## Ti4Zr4CN in C2/m
HSE06 results
theoretical band gap: 0.0 eV

## orthorhombic AsCd2CsRbSb in Imm2, #44
LDA results
theoretical band gap: 0.0 eV

## trigonal CoIr2NiSi2 in P3m1, #156
HISS results
theoretical band gap: 0.0 eV

## orthorhombic C4H12Si in Pnma, #62, pressure: 8 GPa
r2SCAN+rVV10 results
theoretical band gap: 6.9 eV